Simulation summary

At the rev-vdW-DF2 level, subsurface interstitial P under the Si-terminated NbSi2(10-12) surface (1.0 P atoms/nm², most stable site 2.15 to 4.3 Å deep) (remark: metastable, as a structure with a displaced host atom lies over 1 eV lower) shows a perpendicular height of phosphorus measured from the outermost atoms of the clean surface of -4.46 Å, a P–Si NN distance of 2.21 Å, a P–Nb NN distance of 2.62 Å and a Bader effective charge of P of -1.85 e.